anisotropic Eliashberg theory in PBEsol gives In₅Sb in C2/m a Tc obtained by solving the anisotropic Eliashberg equations of 3.6 K.
anisotropic Eliashberg theory in PBEsol gives Ag5AlO2 in P-3m1 a Tc obtained by solving the anisotropic Eliashberg equations of 0.0 K.
anisotropic Eliashberg theory in PBEsol gives Li3Au in Fm-3m a Tc obtained by solving the anisotropic Eliashberg equations of 1.4 K.
anisotropic Eliashberg theory in PBEsol predicts that ThSbAs in I4/mmm has a Tc obtained by solving the anisotropic Eliashberg equations of 0.0 K.
anisotropic Eliashberg theory in PBEsol predicts that hexagonal Ni₃N has a Tc obtained by solving the anisotropic Eliashberg equations of 0.0 K.
anisotropic Eliashberg theory in PBEsol gives Ba₂PdZn in Amm2 a Tc obtained by solving the anisotropic Eliashberg equations of 0.0 K.
anisotropic Eliashberg theory in PBEsol gives Ru₂PdBe₂ in I4/mmm a Tc obtained by solving the anisotropic Eliashberg equations of 1.6 K.
anisotropic Eliashberg theory in PBEsol gives Rh₂AgSn in Fm-3m a Tc obtained by solving the anisotropic Eliashberg equations of 0.0 K.
anisotropic Eliashberg theory in PBEsol gives Sc2Tc in I4/mmm a Tc obtained by solving the anisotropic Eliashberg equations of 5.6 K.
anisotropic Eliashberg theory in PBEsol predicts that NbMoTe4 in Cm has a Tc obtained by solving the anisotropic Eliashberg equations of 5.7 K.
anisotropic Eliashberg theory in PBEsol gives Y4CuS3 in I4/mmm a Tc obtained by solving the anisotropic Eliashberg equations of 0.3 K.
anisotropic Eliashberg theory in PBEsol predicts that antiperovskite Sc₃InN has a Tc obtained by solving the anisotropic Eliashberg equations of 0.0 K.
anisotropic Eliashberg theory in PBEsol gives LuMgIn₂ in Cmcm a Tc obtained by solving the anisotropic Eliashberg equations of 0.0 K.
anisotropic Eliashberg theory in PBEsol gives La₅ThIn₂ in P4/mmm a Tc obtained by solving the anisotropic Eliashberg equations of 8.7 K.
anisotropic Eliashberg theory in PBEsol predicts that BaAsH in Cmcm has a Tc obtained by solving the anisotropic Eliashberg equations of 4.1 K.
anisotropic Eliashberg theory in PBEsol gives Ti₂TaAu in P4/mmm a Tc obtained by solving the anisotropic Eliashberg equations of 1.8 K.
anisotropic Eliashberg theory in PBEsol gives NaCaAg₂Te₄ in I4mm a Tc obtained by solving the anisotropic Eliashberg equations of 1.5 K.
anisotropic Eliashberg theory in PBEsol predicts that Sr₃Ca in Pm-3m has a Tc obtained by solving the anisotropic Eliashberg equations of 0.0 K.
anisotropic Eliashberg theory in PBEsol gives SrPdGe₃ in I4mm a Tc obtained by solving the anisotropic Eliashberg equations of 0.6 K. In experiments on it, the superconducting temperature is 1.49 K (BaNiSn3 type, heat capacity).
anisotropic Eliashberg theory in PBEsol predicts that D022 HfGa₃ has a Tc obtained by solving the anisotropic Eliashberg equations of 0.0 K.
anisotropic Eliashberg theory in PBEsol gives TiP in P6₃/mmc a Tc obtained by solving the anisotropic Eliashberg equations of 0.0 K.
anisotropic Eliashberg theory in PBEsol predicts that ThMg₂ in P6₃/mmc has a Tc obtained by solving the anisotropic Eliashberg equations of 3.1 K.
anisotropic Eliashberg theory in PBEsol predicts that rock-salt YBi in Fm-3m has a Tc obtained by solving the anisotropic Eliashberg equations of 0.0 K.
anisotropic Eliashberg theory in PBEsol gives LiZrSiAs in P4/nmm a Tc obtained by solving the anisotropic Eliashberg equations of 0.0 K.
anisotropic Eliashberg theory in PBEsol gives LiNb₂N₃ in Immm a Tc obtained by solving the anisotropic Eliashberg equations of 25.6 K.
anisotropic Eliashberg theory in PBEsol predicts that Hf₂Nb₄Ag in I4/mmm has a Tc obtained by solving the anisotropic Eliashberg equations of 7.9 K.
anisotropic Eliashberg theory in PBEsol gives CrB-type YGe in Cmcm a Tc obtained by solving the anisotropic Eliashberg equations of 0.0 K.
anisotropic Eliashberg theory in PBEsol predicts that ScZrZn₂ in Fm-3m has a Tc obtained by solving the anisotropic Eliashberg equations of 0.8 K.
anisotropic Eliashberg theory in PBEsol predicts that LiRh₆B₄ in P-6m2 has a Tc obtained by solving the anisotropic Eliashberg equations of 0.0 K.
anisotropic Eliashberg theory in PBEsol predicts that Ca₃Au₅ in P-62m has a Tc obtained by solving the anisotropic Eliashberg equations of 0.0 K.
anisotropic Eliashberg theory in PBEsol predicts that Nb4Hg in I4/mmm has a Tc obtained by solving the anisotropic Eliashberg equations of 8.2 K.
anisotropic Eliashberg theory in PBEsol predicts that Zr₂P₃S in P4mm has a Tc obtained by solving the anisotropic Eliashberg equations of 3.1 K.